r²SCAN gives rhombohedral Li4LaP2 (R-3m) an E_f of -1.0 eV/atom.

r²SCAN gives ScNbSi (P4/nmm) a ρ of 4.93 g cm⁻³, an E_hull (compound itself excluded from the hull) of 0 meV atom⁻¹, an E_coh per atom of 5.74 eV/atom and a N(EF) of 0.47 per eV per atom.

HSE06 gives rhombohedral barium manganate(V) (Ba3Mn2O8) (R-3m) an E_f of -2.2 eV/atom.

r²SCAN gives the (110) surface of Ti2TaSn (Fm-3m) a surface energy per unit area of 1.8 J m-2.